Computed values

compound, system, theory, remark, log10 of the forward rate constant from the adsorbed state (s⁻¹) at 250 °C
(1̄11) facet of monoclinic HfO₂ bearing 2.3 terminal and 2.3 bridging hydroxyl (OH) groups per square nanometer, "reaction Hf(NMe2)4 → Hf(NMe2)3* + NMe2* (Hf(NMe2)4 = tetrakis(dimethylamido)hafnium) at a full inhibitor layer of aniline (bound by aniline + OH* → C6H6N* + H2O; 4.6 per nm²), A = 1.31 nm², P = 10 Pa", transition-state theory on optB88-vdW//r2SCAN+rVV10, "not checked against measurements; from a constrained structure, not a true saddle; the inhibitors move aside, over an unknown barrier; with estimated vibrations", -112.5
"methylated amorphous SiO2 (a model of SiOCH), with 2.8 Si-CH3 and 1.4 OH per nm², carrying the product of O-H* + Mo(PhEt)2 → O-Mo(PhEt)(PhEt·H)*", "reaction Mo(PhEt)(PhEt·H)* + H2 → MoH(PhEt)(PhEt·H)* + H* (with that H on an atom that held the fragment), A = 1.45 nm², P = 10 Pa", transition-state theory on optB88-vdW//r2SCAN+rVV10, not checked against measurements; a lower path may exist; one patch of a glass that a learned potential made; the precursor's own reaction is doubtful; the slab may have a lower form; with estimated vibrations, -0.7
bare Cu(111), "reaction Ru(EtCp)2 → C14H17Ru* + H* (by C-H scission; Ru(EtCp)2 = bis(ethylcyclopentadienyl)ruthenium) at a full inhibitor layer of butylphosphonic acid (bound by BuPO3H2 → PC4H10O3* + ½ H2; 5.4 per nm²), less one molecule per cell,, 1.48 nm² cell, gas at 10 Pa", transition-state theory on rev-vdW-DF2//r2SCAN+rVV10, "not checked against measurements; an unconfirmed saddle; the inhibitors move aside, over an unknown barrier; the reference layer relaxed to a lower form; with estimated vibrations", -13.2